Computed values

According to MS-B86bl, orthorhombic Mo4N3 (Imm2) has a density of states within about 0.4 eV of the Fermi level of 0.435 states/eV per atom.

At the r2SCAN-L level, Cl on the S site (site 2 of 3) in trigonal SnTaS3Se (P3m1) (1 of 12 replaced) shows a density of states within about 0.4 eV of the Fermi level of 0.435 states/eV per atom.

At the BEEF-vdW level, a neutral Mo vacancy defect (site 2 of 4) in monoclinic AgMo7 (C2/m) (32-atom host supercell) shows a density of states within about 0.4 eV of the Fermi level of 0.788 states/eV per atom.

At the HSE12s level, Li2MgIr (P-43m) shows a density of states within about 0.4 eV of the Fermi level of 0.260 states/eV per atom.

According to AM05, trigonal Pb2ScBa3O9 (P-3m1) has a density of states within about 0.4 eV of the Fermi level of 0.681 states/eV per atom.

At the DFT-PBEsol level, Y4ZnSe3 (I4/mmm) shows a density of states within about 0.4 eV of the Fermi level of 0.492 states/eV per atom.

According to HISS, a neutral In-on-Al antisite in tetragonal AlInAu2Pd2Ti2 (P-4m2) (32-atom host supercell) has a density of states within about 0.4 eV of the Fermi level of 0.406 states/eV per atom.

At the MS-PBEl level, cubic CoCr2Ge (F-43m) (remark: doubtful) shows a density of states within about 0.4 eV of the Fermi level of 0.630 states/eV per atom, a spin polarisation near the Fermi level of 92.86 % and a largest spin moment on one atom of 2.318 μB.

According to DFT-PBEsol, orthorhombic Al6Cu3Ni2Co (Cmmm) has a density of states within about 0.4 eV of the Fermi level of 0.331 states/eV per atom, a spin polarisation near the Fermi level of -2.91 % and a largest spin moment on one atom of 0.213 μB.

At the DFT (LDA) level, W substituting for Hf in HfZrN2 (Pmmn) (1 in 8) shows a density of states within about 0.4 eV of the Fermi level of 0.292 states/eV per atom.

At the DFT (r2SCAN) level, Ga on the Si site (next to 4 Mn and 1 Si) in tetragonal FeMnSi4 (P4/mmm) (1 of 36 replaced) shows a density of states within about 0.4 eV of the Fermi level of 0.311 states/eV per atom, a spin polarisation near the Fermi level of -3.59 %, a net spin moment of the cell of 8.483 μB and a largest spin moment on one atom of 1.228 μB.

At the hybrid DFT (HSE06) level, the neutral C interstitial in orthorhombic Cu4La3P4 (Immm) (33-atom host supercell) shows a density of states within about 0.4 eV of the Fermi level of 0.238 states/eV per atom.

According to DFT (r2SCAN), Zr substituting for Sc in ScIrGa2 (P21/m) (1 in 8) has a density of states within about 0.4 eV of the Fermi level of 0.518 states/eV per atom.

At the hybrid DFT (HSE06) level, V5B2Ge (I4/mcm) shows a density of states within about 0.4 eV of the Fermi level of 0.322 states/eV per atom.

At the DFT-PBEsol level, a neutral Sc-on-Pt antisite (11-fold site) in tetragonal Pt5ScP (P4/mmm) (28-atom host supercell) shows a density of states within about 0.4 eV of the Fermi level of 0.310 states/eV per atom.

At the hybrid DFT (HSE06) level, cubic InCuPdTi (F-43m) shows a density of states within about 0.4 eV of the Fermi level of 0.374 states/eV per atom.